Computed values

PET-OMat-S (machine-learned potential) run on HfTiGeSi3 (space group C2) finished: lowest optical phonon at the zone centre (negative if imaginary) = 119.1 cm⁻¹
PET-OMat-S+D3(BJ) (machine-learned potential) run on Ga4TeSe2S (space group P3m1), point defect Br_{S}, 1 in 4 finished: substitution energy = 0.48 eV
PBE run on HfZrSe2Te2 (space group P3m1), neutral Se vacancy (next to 3 Zr), 24-atom cell finished: density of states within about 0.4 eV of the Fermi level = 0.368 states/eV per atom
PW91 run on MnSi2 (101) (space group I4/mcm), 5.4 Å film (remark: doubtful: it includes the strain energy of another functional's geometry) finished: surface energy = 1.62 J/m²
PBE0@PBE run on MgO (110), 6.0 Å film finished: computed smallest direct gap = 4.263 eV [experiment: bulk MgO (rock salt, Fm-3m): band gap 7.7 eV]
revTPSS run on YAlN2 (11-20) (space group R-3m), 9.6 Å film finished: electron affinity = 1.77 eV
RPBE run on K2PtC2 (space group P-3m1), point defect B_{C}, 8.33% B (remark: doubtful) finished: net spin moment of the cell = 1 μB, largest spin moment on one atom = 0.261 μB
PBEsol run on Na2TaNbO6 (space group C2) finished: hole mass (harmonic mean over directions) = 2.386 m_e
r2SCAN run on ordered Hf0.75Zr0.25C (space group R-3m), neutral point defect Vac_{C} (next to 3 Hf and 3 Zr), 32-atom cell finished: density of states within about 0.4 eV of the Fermi level = 0.171 states/eV per atom
PBE run on SiGeCOS (space group Cc) finished: formation energy = -0.47 eV per atom
PBE+rVV10L run on Ti2Ag (space group I4/mmm) finished: computed band gap = 0.00 eV
PBE run on Pr2Co2I (space group P63/mmc) finished: density = 7.121 g/cm³, mean distance to the nearest neighbour = 2.800 Å, lattice constant a = 4.024 Å, lattice constant c = 17.52 Å, mean distance from Co to its 3 nearest neighbours = 2.323 Å
PBE run on ordered Ge1.5Si1.5N4 (space group Imm2), neutral point defect H_{i}, 28-atom cell, from the pure elements finished: formation energy = 2.80 eV
HSE06@PBE run on HfO2 (space group Pbca) finished: computed smallest direct gap = 5.875 eV [experiment: HfO2 (phase not stated): smallest direct gap 5.9 eV]
PBE+U run on TiGe2O6 (space group C2) finished: volume = 15.4 Å³ per atom
r²SCAN+D4 run on ordered Ga0.5Al0.5As (11-20) (space group P3m1), 12.0 Å film finished: electron affinity = 3.93 eV